Ag on B's site in Al7BN8 (space group Cm) (an ordered alloy) was studied in DD-RSH-CAM, where its closest silver–nitrogen distance, charge state -2 equals 2.27 Å, its off-centre displacement of the Ag atom at charge -2 equals 0.07 Å, its closest silver–nitrogen distance, charge state -4 equals 2.28 Å and its off-centre displacement of the Ag atom at charge -4 equals 0.03 Å.
Ag on Y's site in YAl3N4 (space group Cm) (an ordered alloy) was studied in r2SCAN, where its closest silver–nitrogen distance, charge state +2 equals 2.06 Å, its off-centre displacement of the Ag atom at charge +2 equals 0.68 Å, its closest silver–nitrogen distance, charge state 0 equals 2.11 Å and its off-centre displacement of the Ag atom at charge 0 equals 0.09 Å.